Calculated properties

Compound	Space group	System	Theory	Remark	Magnetization M [μB per atom]
MgCdCoAs$_2$O$_8$	#1	+1.6% biaxial strain in the (001) plane, other dimensions held	DFT (r2SCAN)	-	0.2
trigonal Ba1 Mo1 O6 P1	P-31c	-	DFT (PBEsol)	-	0.1
MnZn$_3$Te$_2$Se$_2$	#35	on the lattice of MnNi3Te2Se2	hybrid DFT (HSE06)	-	0.6
BaNaNiF$_6$	#5	on the lattice of BaCuNiF6	hybrid DFT (HSE06)	-	0.1
CoNi$_5$	#123	+0.5% biaxial strain in the (001) plane	DFT (r2SCAN)	-	0.9
YLuTi2O6	P-3m1	on the lattice of YLuAl2O6	DFT-LDA	-	0.0
Mn$_4$SnC$_2$As	#187	-	hybrid DFT (HSE06)	not the ground state	1.9
Pt$_4$Mn$_3$Fe	#139	-	r2SCAN-L	not the ground state	2.0